DFT results

Formula	Symmetry	System	Method	Theoretical lowest direct bandgap [eV]
ordered CuIn$_{0.5}$Ga$_{0.5}$S$_2$	#82	+1.5% uniaxial deformation along [110], cell otherwise fixed	TASK	1.313